Calculations on one H atom on free-standing monolayer h-BN with a four-atom hole (one N and its three neighbours) whose 6 rim atoms each carry one H (where it lands) with r²SCAN+rVV10 yield a maximum displacement of the membrane atoms of 0.01 Å and a total magnetization of 1 Bohr magnetons.
Calculations on one H2 molecule on free-standing graphene with a trivacancy (at the physisorption minimum) with r²SCAN+rVV10 (remark: the molecule can also react with the sheet) yield a maximum displacement of the membrane atoms of 0.01 Å and a total magnetization of 1 Bohr magnetons.
Calculations on one H2 molecule on free-standing monolayer 1H-MoS2 with a vacancy of one Mo and three of its S neighbours (cut from the upper face) (chemisorbed) with r²SCAN+rVV10 (remark: the defect has reconstructed, with an atom moved to another site; one such state, which may not be the lowest) yield a maximum displacement of the membrane atoms of 0.19 Å and a total magnetization of 0.00 Bohr magnetons.